Computed values

Q: What does transition-state theory on r2SCAN+rVV10 (no better than guessing on published processes) give for the initial uptake of MoCl5 after the inhibitor (dimethylamino)trimethylsilane (100 Pa; a full layer wherever it stays) on bare Mo(110) versus α-cristobalite SiO2(101) with 4.9 Si-H per nm² (precursor partial pressure 10 Pa) (remark: this method missed its lab check on sticking probabilities; first steps on ideal surfaces, not a film's selectivity; the limits are for a further step that takes 1 s or no time; this approach missed its lab check on selectivity; uptake on Mo(110) may be too high)?
A: The lower limit of log10 of the uptake rate on Mo(110) over that on H-terminated cristobalite (250 °C) is 9, the lower limit of log10 of the uptake rate on Mo(110) over that on H-terminated cristobalite (400 °C) is 8, the lower limit of log10 of the uptake rate on Mo(110) over that on H-terminated cristobalite (550 °C) is 7.4, the upper limit of log10 of the uptake rate on Mo(110) over that on H-terminated cristobalite (250 °C) is 13.2, the upper limit of log10 of the uptake rate on Mo(110) over that on H-terminated cristobalite (400 °C) is 11.3 and the upper limit of log10 of the uptake rate on Mo(110) over that on H-terminated cristobalite (550 °C) is 10.1.